LiYAuAl (F-43m)
functional: DFT (r2SCAN)
hole effective mass (harmonic mean over directions): 0.303 m₀

ZrPtAl (P-62m)
functional: SevenNet-0 (machine-learned potential)
cell volume per atom: 18 Å³ per atom

Al<sub>3</sub>P<sub>2</sub>As (P6<sub>3</sub>mc)
functional: vdW-DF2
computed E<sub>g</sub> (direct): 2.052 eV

Ni<sub>8</sub>Al<sub>3</sub>C (P422)
functional: DFT (r2SCAN)
lowest q = 0 optical phonon frequency ν<sub>opt</sub> (minus sign if imaginary): 21.01 cm^-1

Hf<sub>2</sub>AlSi<sub>2</sub> (Immm), (010) in-plane biaxial strain of -0.8%
functional: r2SCAN+SOC
cell volume per atom: 16 Å³ per atom

ordered AlP<sub>0.5</sub>As<sub>0.25</sub>Sb<sub>0.25</sub> (R3m), under 8 GPa pressure
functional: DFT (r2SCAN)
cell volume per atom: 21 Å³ per atom

Fr<sub>2</sub>RbBiH<sub>5</sub>F (I4mm)
functional: hybrid DFT (HSE06)
D<sub>calc</sub>: 5.103 g/cm³
mean NN distance: 2.416 angstrom
cell parameter a: 6.945 angstrom
unit cell dimension c: 10.32 angstrom
average nearest-neighbor distance for fluorine atoms: 2.549 angstrom
average nearest-neighbor distance for hydrogen atoms: 2.103 angstrom

SnPtS<sub>4</sub> (P-3m1)
functional: AK13
electron effective mass: 0.63 m₀

CoCu<sub>8</sub> (I4/mmm)
functional: DFT (r2SCAN)
density of states within about 0.2 eV of the Fermi energy: 0.325 states/eV per atom
spin polarisation in the vicinity of the Fermi level: -9.84 %
maximum site-projected spin moment: 1.848 μB

MgAg<sub>2</sub>Al<sub>2</sub> (C2/m), (001) in-plane biaxial strain of +3.6%
functional: DFT (LDA)
density of states within about 0.2 eV of the Fermi energy: 0.237 states/eV per atom
mean in-plane normal stress in the tension-positive convention: 4.225 GPa

RhTeS<sub>2</sub> (C2/m), biaxially strained by +2.4% in the (001) plane, cell otherwise fixed
functional: DFT (PBEsol)
lowest q = 0 optical phonon frequency ν<sub>opt</sub> (minus sign if imaginary): 53.40 cm^-1

ordered Sn<sub>0.5</sub>Ge<sub>0.5</sub>S<sub>2</sub> (P-42c)
functional: PBEsol0
computed E<sub>g</sub> (direct): 2.887 eV

InGaSSe<sub>2</sub> (Cc), biaxially strained by -1.5% in the (010) plane, cell otherwise fixed
functional: DFT (r2SCAN)
mean NN distance: 2.340 angstrom
shortest bond length from Ga to its first coordination sphere: 2.208 angstrom
longest center-to-vertex distance in the Ga coordination polyhedron: 2.449 angstrom

ordered Cd<sub>0.4</sub>Zn<sub>0.6</sub>S<sub>0.4</sub>Se<sub>0.6</sub> (R3m), biaxially strained by +2% in the (11-20) plane, cell otherwise fixed
functional: Stillinger-Weber (force field)
lowest q = 0 optical phonon frequency ν<sub>opt</sub> (minus sign if imaginary): 46.77 cm^-1

Ga5P3Sb2 (I-4m2)
functional: BEEF-vdW
ΔH<sub>f</sub>: -0.3 eV/atom

ordered Sn<sub>0.125</sub>Si<sub>0.875</sub> (Pmm2), under 1.5 GPa pressure
functional: PET-OMat-S (machine-learned potential)
cell volume per atom: 22 Å³ per atom

ordered LuCuSTe<sub>0.5</sub>Se<sub>0.5</sub> (Cm)
functional: DFT (PBEsol)
bulk modulus K: 60 GPa

CsLi<sub>2</sub>P (R-3m)
functional: hybrid DFT (HSE06)
computed E<sub>g</sub> (direct): 1.259 eV

Ba<sub>2</sub>Mn<sub>3</sub>As<sub>2</sub>O<sub>2</sub> (I-4m2)
functional: PBEsol+U
density of states within about 0.2 eV of the Fermi energy: 0.076 states/eV per atom
spin polarisation in the vicinity of the Fermi level: 22.09 %
maximum site-projected spin moment: 4.569 μB

delafossite silver indium oxide (R-3m)
functional: BLYP
computed band gap E<sub>g</sub>: 0.2 eV
measured: band gap 1.92 eV (α, delafossite)

TiCo<sub>4</sub>Cu<sub>3</sub> (I4/mmm)
functional: DFT (PBEsol)
remark: without LO-TO splitting
ω<sub>max</sub>(Γ): 301 cm^-1

Ta<sub>2</sub>VAlN<sub>2</sub> (P4/nmm)
functional: DFT (PBEsol)
bulk modulus K: 228 GPa

ordered MnS<sub>0.75</sub>Te<sub>0.25</sub> (Cm)
functional: hybrid DFT (HSE06)
remark: not the ground state
computed band gap E<sub>g</sub>: 1.5 eV

Ta<sub>2</sub>V<sub>2</sub>WRu (P4mm)
functional: DFT (r2SCAN)
D<sub>calc</sub>: 13.59 g/cm³
mean NN distance: 2.674 angstrom
mean Ta–neighbor distance (14 nearest neighbors): 2.895 angstrom
mean V–neighbor distance (14 nearest neighbors): 2.879 angstrom